r2SCAN run on Pd3B in C2/m, (10-1) surface finished: surface energy σ = 1.43 J m-2
r2SCAN run on Mo3W(100) in Ibam (remark: perhaps lowered by a distortion) finished: surface energy σ = 2.57 J m-2